First-principles data

[DFT-PBEsol] ordered Sn0.25Si0.25Ge0.5 in R3m, rhombohedral, +3% biaxial strain in the (0001) plane ({111} of the parent cubic lattice): density of electronic states g(E) within roughly 0.4 eV on either side of the Fermi level = 0.102 states/eV per atom
[WC] Be3Y2As4 in P-6m2 (remark: doubtful): density of electronic states g(E) within roughly 0.4 eV on either side of the Fermi level = 0.193 states/eV per atom, ω_max(Γ) of the simulation cell = 736.5 cm-1
[DFT-PBEsol] SnSi5 in P-3m1: density of electronic states g(E) within roughly 0.4 eV on either side of the Fermi level = 0.106 states/eV per atom
[DFT-r2SCAN] pyrite-type platinum diantimonide in Pa-3, cubic, neutral antisite Pt on the Sb sublattice (Pt_Sb), 24-atom host supercell: density of electronic states g(E) within roughly 0.4 eV on either side of the Fermi level = 0.222 states/eV per atom
[DFT-PBEsol] lacunar spinel GaTa4Se8, neutral antisite Ga on the Se sublattice (Ga_Se) (3-fold site), 26-atom host supercell: density of electronic states g(E) within roughly 0.4 eV on either side of the Fermi level = 0.390 states/eV per atom
[DFT-r2SCAN] ordered Zr0.25Ti0.75N in Pm-3m, cubic: density of electronic states g(E) within roughly 0.4 eV on either side of the Fermi level = 0.422 states/eV per atom
[PW91] NiCu3 in Cmmm, orthorhombic: density of electronic states g(E) within roughly 0.4 eV on either side of the Fermi level = 0.547 states/eV per atom
[DFT-r2SCAN] Zr3Ti2Si3 in P6_3/mcm, hexagonal, substitutional Hf impurity at the Ti site (Hf_Ti), substituted fraction x = 1/8: density of electronic states g(E) within roughly 0.4 eV on either side of the Fermi level = 0.534 states/eV per atom
[DFT-r2SCAN] Ti3PtSi4 in Pm: density of electronic states g(E) within roughly 0.4 eV on either side of the Fermi level = 0.550 states/eV per atom
[DFT-PBEsol] TiIrO4 in Cmmm, orthorhombic, substitutional Rh impurity at the Ir site (Rh_Ir), substituted fraction x = 1/4: density of electronic states g(E) within roughly 0.4 eV on either side of the Fermi level = 0.366 states/eV per atom
[DFT-r2SCAN] FeCo2NiB4 in Amm2, orthorhombic, neutral B-site vacancy (V_B) (next to 2 B, 4 Co and 3 Ni), 24-atom host supercell (remark: doubtful): density of electronic states g(E) within roughly 0.4 eV on either side of the Fermi level = 0.436 states/eV per atom, spin polarisation of the electronic states near the Fermi level = -9.47 %, M_tot per cell = 0.705 μ_B, highest spin moment of any atom = 1.387 μ_B
[DFT (LDA)] IrO2 in P42/mnm: density of electronic states g(E) within roughly 0.4 eV on either side of the Fermi level = 0.470 states/eV per atom
[DFT-PBEsol] Co9Cu5 in P3m1, trigonal, substitutional Fe impurity at the Co site (Fe_Co) (site 9 of 9), 11.1% Fe substitution: density of electronic states g(E) within roughly 0.4 eV on either side of the Fermi level = 0.855 states/eV per atom, spin polarisation of the electronic states near the Fermi level = -50.06 %, M_tot per cell = 14.9 μ_B, highest spin moment of any atom = 2.251 μ_B
[DFT (LDA)] CaF2-type cobalt disilicide, substitutional As impurity at the Si site (As_Si), substituted fraction x = 1/16: density of electronic states g(E) within roughly 0.4 eV on either side of the Fermi level = 0.305 states/eV per atom
[r2SCAN+SOC] In2TeS2 in Imm2, orthorhombic: density of electronic states g(E) within roughly 0.4 eV on either side of the Fermi level = 0.086 states/eV per atom
[r2SCAN+rVV10] TaWSSe3 in Pm: density of electronic states g(E) within roughly 0.4 eV on either side of the Fermi level = 0.336 states/eV per atom
[vdW-DF] NbWSe2Te2 in P-6m2, Sb substituting for Te, 25% Sb: density of electronic states g(E) within roughly 0.4 eV on either side of the Fermi level = 0.408 states/eV per atom
[DFT-PBEsol] 1T-palladium ditelluride, substitutional Cl impurity at the Te site (Cl_Te), +0.8% (0001) epitaxial strain, dopant fraction 1/18: density of electronic states g(E) within roughly 0.4 eV on either side of the Fermi level = 0.453 states/eV per atom
[DFT-PBEsol] W4Mo3N7 in P-6m2, hexagonal: density of electronic states g(E) within roughly 0.4 eV on either side of the Fermi level = 0.532 states/eV per atom
[DFT-r2SCAN] SnPb2SiGe4 in Amm2, orthorhombic, neutral Si-site vacancy (V_Si), 32-atom host supercell: density of electronic states g(E) within roughly 0.4 eV on either side of the Fermi level = 0.350 states/eV per atom
[RPBE] Ga4N2PAs in P3m1, trigonal: density of electronic states g(E) within roughly 0.4 eV on either side of the Fermi level = 0.074 states/eV per atom
[DFT-PBEsol] MgNiH2 in P4/mmm, under +1% of biaxial strain in the (001) plane (on the ordered crystal's own axes): density of electronic states g(E) within roughly 0.4 eV on either side of the Fermi level = 0.176 states/eV per atom
[r2SCAN+rVV10] ordered NbS0.5Se1.5, 2D sheet (remark: doubtful): density of electronic states g(E) within roughly 0.4 eV on either side of the Fermi level = 0.625 states/eV per atom
[DFT (LDA)] ordered SnTe0.5Se1.5 in C2/m, monoclinic: density of electronic states g(E) within roughly 0.4 eV on either side of the Fermi level = 0.247 states/eV per atom
[optB88-vdW] Sr2TiNbO6 in Fm-3m, cubic, neutral O-site vacancy (V_O), 30-atom host supercell: density of electronic states g(E) within roughly 0.4 eV on either side of the Fermi level = 0.301 states/eV per atom
[DFT (LDA)] Cu4BiAs3S4 in Pm, monoclinic: density of electronic states g(E) within roughly 0.4 eV on either side of the Fermi level = 0.132 states/eV per atom
[DFT-PBEsol] MoSiC2 in P-4m2, Al substituting for Mo, 1 in 8: density of electronic states g(E) within roughly 0.4 eV on either side of the Fermi level = 0.590 states/eV per atom
[DFT-r2SCAN] Ti3Mo5N8 in Pmm2, orthorhombic, substitutional H impurity at the N site (H_N) (site 4 of 4), 6.25% H substitution: density of electronic states g(E) within roughly 0.4 eV on either side of the Fermi level = 0.344 states/eV per atom
[revPBE] ordered Hf0.75Ti0.25N in P-1, triclinic, substitutional vanadium impurity at the Hf site (site 2 of 2), +1.5% (010) biaxial strain ({110} of the parent cubic lattice), 1 out of 12 replaced: density of electronic states g(E) within roughly 0.4 eV on either side of the Fermi level = 0.389 states/eV per atom, spin polarisation of the electronic states near the Fermi level = 0.80 %, highest spin moment of any atom = 1.618 μ_B
[DFT-r2SCAN] Hf3Nb5C8 in Amm2 (remark: doubtful): density of electronic states g(E) within roughly 0.4 eV on either side of the Fermi level = 0.298 states/eV per atom
[DFT-PBE] OsRu3B8 in Amm2, orthorhombic, neutral interstitial N (N_i), 36-atom host supercell: density of electronic states g(E) within roughly 0.4 eV on either side of the Fermi level = 0.210 states/eV per atom
[DFT-PBEsol] HfTiB4 in P6/mmm, Nb substituting for Ti, 1 in 4: density of electronic states g(E) within roughly 0.4 eV on either side of the Fermi level = 0.157 states/eV per atom